DFT results

LDA gives Zn4SiGe3O12 (P-1) (remark: doubtful: it includes the strain energy of another functional's geometry) a formation energy from the elements of -1.98 eV/atom.

PET-MAD-S 1.6 (machine-learned potential) predicts that LaIr2In2 (I4/mmm, No. 139) has a formation energy from the elements of -0.58 eV/atom.

PBEsol gives MgTiAu4 (P4/mmm) a formation energy from the elements of -0.46 eV/atom.

r2SCAN+rVV10 gives NiSe5SF2 (P1, No. 1) (remark: doubtful: it includes the strain energy of another functional's geometry) a formation energy from the elements of -0.56 eV/atom.